crystal & case & theory & remark & spin-up minus spin-down s-electron count in the atomic PAW sphere [electrons] & spin-up minus spin-down p occupancy of the atom's PAW sphere [electrons] & on-site d spin population (PAW sphere) [electrons] \\
\hline
reduced-density amorphous InGaZnO$_{4}$ (ρ = 4.75 g cm⁻³) & Ga atom (neighbours O at 1.82, 1.85, 1.89 and 1.90 Å; nearest metal In at 3.02 Å; 4.72 Å from the defect) at an O vacancy (charge +1; the missing O was bonded to 2 In and 1 Zn; nearest metals In at 2.1 Å, Zn at 2.5 Å, In at 2.5 Å, Ga at 3.1 Å and Ga at 3.6 Å) & HSE06 on r²SCAN geometries & a learned potential made the glass; this form is never the stable one in HSE06 & 0.003 & 0.002 & 0.001 \\